Simulation summary

We ran HSE on Re on Mg's site in MgO [Fm-3m] (in its lowest form at each charge) (remark: not checked against measurements) and found that its relaxation volume ΔV$_{rel}$ of the +1 charge state, Fermi energy at the valence band edge is 3.5 Å^3 and its relaxation volume in charge state +1 with the Fermi level at the conduction band minimum is 13.8 Å^3.

When a bromine interstitial in anatase (TiO$_{2}$) (in the lowest form on its migration path) is calculated with r²SCAN (remark: not checked against measurements), the relaxation volume ΔV$_{rel}$ of the +1 charge state, Fermi energy at the valence band edge is 14.0 Å^3 and the relaxation volume in charge state +1 with the Fermi level at the conduction band minimum is 13.5 Å^3.

When H at a vacancy of Cu near Cu on Al's site in CuAl [C2/m, #12] (replacing one 4i Al atom whose nearest neighbor is Cu at 2.43 Å, cell with β = 125°) is calculated with r²SCAN, the defect relaxation volume (240-site supercell) is -7.0 Å^3, the separation between the defect atom and its nearest Cu neighbour is 1.70 Å and the net atomic charge of the H defect atom from Bader analysis is -0.76 e.

When Hf on Ta's site in rock-salt TaC [Fm-3m] is calculated with r²SCAN (remark: not checked against measurements), the Ω$_{rel}$ is 2.3 Å^3, the formation energy sensitivity to equibiaxial tensile strain in the (001) plane, ∂E$_{form}$/∂ε is -79 meV/% and the slope of defect formation energy vs. axial tensile strain, uniaxial stress in the [100] direction is -33 meV/%.

When Si on Zr's site next to Y on Zr's site in monoclinic ZrO2 [P21/c] (in its lowest form at each charge) is calculated with HSE (remark: not checked against measurements), the relaxation volume ΔV$_{rel}$ of the -1 charge state, Fermi energy at the valence band edge is 9.5 Å^3, the relaxation volume in charge state -1 with the Fermi level at the conduction band minimum is 10.1 Å^3, the formation energy shift per percent of tensile biaxial (001) strain, q = -1, at E$_{F}$ = E$_{V}$ is -15 meV/% and the formation energy strain slope, uniaxial tension ∥ [100], q = -1, E$_{F}$ − E$_{VBM}$ = 0 is -50 meV/%.

We ran HSE on germanium incorporated on the aluminum sublattice neighboring calcium incorporated on the aluminum sublattice in alpha-Al$_{2}$O$_{3}$ [R$\bar{3}$c, #167] (in its lowest form at each charge) (remark: not checked against measurements) and found that its relaxation volume ΔV$_{rel}$ of the +1 charge state, Fermi energy at the valence band edge is 13.7 Å^3 and its relaxation volume in charge state +1 with the Fermi level at the conduction band minimum is 21.9 Å^3.

When platinum at a substitutional site neighboring arsenic at a substitutional site in diamond cubic Si (in its lowest form at each charge) is calculated with HSE (remark: the spin is unsure), the relaxation volume ΔV$_{rel}$ of the -1 charge state, Fermi energy at the valence band edge is 0.4 Å^3, the relaxation volume in charge state -1 with the Fermi level at the conduction band minimum is 3.2 Å^3, the biaxial strain coefficient of the defect formation energy ((001) plane, tensile positive), lowest value over all orientations, charge state -1, Fermi energy at the valence-band edge is -111 meV/%, the largest (most positive) strain derivative of the formation energy among defect orientations, (001) biaxial tension, charge state -1, Fermi level at the valence band maximum is 51 meV/%, the dE_f/dε for uniaxial stress ∥ [110] (ε > 0 in tension, q = -1, E$_{F}$ = E$_{VBM}$, min. over orientations) is -66 meV/% and the strain coefficient of the formation energy (tension positive) for uniaxial loading along [110] with free lateral relaxation, most positive over orientations, charge -1, Fermi level at E$_{V}$ is 77 meV/%.

We ran HSEsol on yttrium incorporated on the zirconium sublattice neighboring yttrium incorporated on the zirconium sublattice in ZrSiO$_{4}$ [I4$_{1}$/amd, #141] (in its lowest form at each charge) (remark: the spin is unsure; not checked against measurements) and found that its defect relaxation volume for q = 0 is 16.9 Å^3.

When a hydrogen interstitial neighboring zinc incorporated on the indium sublattice in bixbyite In$_{2}$O$_{3}$ [Ia$\bar{3}$, #206] (in its lowest form at each charge) is calculated with r²SCAN (remark: not checked against measurements), the defect relaxation volume for q = 0 is -1.9 Å^3, the lowest (most negative or least positive) strain derivative of the formation energy among defect orientations, (001) biaxial tension, q = 0 is -11 meV/%, the max. slope of formation energy vs. (001) biaxial tensile strain across orientational variants of the defect, charge 0 is 74 meV/%, the rate of change of the formation energy with uniaxial-stress tensile strain along [110], q = 0, lowest value over orientations is -15 meV/% and the dE_f/dε for uniaxial stress ∥ [110] (ε > 0 in tension, q = 0, max. over orientations) is 37 meV/%.

When a molybdenum interstitial in 3C-SiC [F$\bar{4}$3m, #216] (in the lowest form on its migration path) is calculated with HSE (remark: not checked against measurements), the relaxation volume ΔV$_{rel}$ of the +1 charge state, Fermi energy at the valence band edge is 17.6 Å^3 and the relaxation volume in charge state +1 with the Fermi level at the conduction band minimum is 17.2 Å^3.

We ran HSE on B on Si's site next to N on O's site in alpha-quartz SiO2 [P3221] (in its lowest form at each charge) (remark: not checked against measurements) and found that its relaxation volume ΔV$_{rel}$ of the -1 charge state, Fermi energy at the valence band edge is -12.8 Å^3 and its relaxation volume in charge state -1 with the Fermi level at the conduction band minimum is -29.7 Å^3.

When platinum incorporated on the germanium sublattice in rutile GeO$_{2}$ [P4$_{2}$/mnm, #136] (in its lowest form at each charge) is calculated with DD-r2SCAN (remark: not checked against measurements), the defect relaxation volume for q = 0 is 4.8 Å^3, the slope of the defect formation energy versus biaxial strain in the (001) plane (tensile positive) for charge state 0 is -55 meV/% and the ∂E$_{form}$/∂ε for [100] uniaxial loading with free lateral relaxation, tensile strain positive, charge 0 is -14 meV/%.